- slab model of the orthorhombic Pca21 HfO<sub>2</sub> (001) surface (free-standing, 6 cation layers), polar axis c, with 2 × (O replaced by NH) on each face per 26 Å² cell, faces named by its polarization as cut: r2SCAN+rVV10 (remark: not checked against measurements; the film left that phase as it relaxed, and what it became depends on the search; sensitive to the arrangement of H; the k-mesh can miss a band edge) ionization energy at the positive polar face 4.95 eV, ionisation potential at the negatively polarised face 4.95 eV, P+ surface electron affinity 1.35 eV, EA of the negatively polarized surface 1.35 eV, theoretical E<sub>g</sub> (counting any surface states) 3.60 eV
- free-standing (211) slab of antipolar orthorhombic (Pbca) ZrO<sub>2</sub> with 4 cation layers, indexed on a 10.1 × 5.3 × 5.1 Å cell, bare: one-shot HSE06 on r2SCAN+rVV10 orbitals and geometries (remark: this method missed its lab check; the k-mesh can miss a band edge) ionization energy (IE) from the bulk VBM to the mean vacuum level of the two faces 8.17 eV
- isolated slab of 6 cation layers cleaved from bulk rutile TiO<sub>2</sub> (P42/mnm) along the (101) plane, 2×1 cell, with 2 NH3 taken up on each face per 50 Å² cell: one-shot HSE06 on r2SCAN+rVV10 orbitals and geometries (remark: this method missed its lab check; sensitive to the arrangement of H; the k-mesh can miss a band edge) ionization energy (IE) from the bulk VBM to the mean vacuum level of the two faces 5.31 eV
- M-phase (P21/c) Hf<sub>0.5</sub>Zr<sub>0.5</sub>O<sub>2</sub> (100) film with 6 layers of metal ions and vacuum on both sides, Hf and Zr in alternate planes, 1×2 cell, bare: HSE06 on r2SCAN+rVV10 geometries (remark: this method missed its lab check; the k-mesh can miss a band edge) ionization energy (IE) from the bulk VBM to the mean vacuum level of the two faces 8.57 eV
- free-standing (110) film of 5 cation layers cut from zinc blende (F-43m) GaN, indexed on a 4.5 × 4.5 × 4.5 Å cell, bare: HSE06 on r2SCAN+rVV10 geometries (remark: not checked against measurements; the k-mesh can miss a band edge) ionisation energy I (mean of top and bottom faces) 6.42 eV, E<sub>ea</sub> averaged over the two sides 3.70 eV, theoretical E<sub>g</sub> (counting any surface states) 2.72 eV
- unsupported (100) nanosheet of 8 cation layers taken from cubic rock-salt MgO (Fm-3m), bare: one-shot HSE06 on r2SCAN+rVV10 orbitals and geometries (remark: this method missed its lab check; the k-mesh can miss a band edge) ionization energy (IE) from the bulk VBM to the mean vacuum level of the two faces 6.25 eV